Computed values

| Crystal | System | Method | Remark | Result |
|---|---|---|---|---|
| first intermediate in the aqueous cleavage of the Zn-O bond of Zn(OH)(H2O)2-OZn(OH)(H2O)2 (a cluster model of an oxide of In, Ga, Zn or Sn, such as IGZO or ITO) by two HF | 3 further explicit waters, etchant at 1 mol/L, its parts already together, a path on which the metal first binds the new group; at this point: with the bond whole and a new group other than water on the metal | B3LYP-D4/C-PCM | - | Zn–O_LG distance (LG: leaving group) 2.001 Å; length of the new Zn-F bond 1.912 Å; angle subtended at the central atom by the added group and the leaving group 111 degrees |
| amorphous In-Ga-O with In:Ga = 1:5 | O atom (bonded to 3 Ga at 1.85 to 1.87 Å), quenched, defect-free, sample ID 2 | HSE06 on r2SCAN geometries | such values missed their lab check; a learned potential made the glass | nuclear quadrupole coupling constant C_Q of ¹⁷O 5.13 MHz |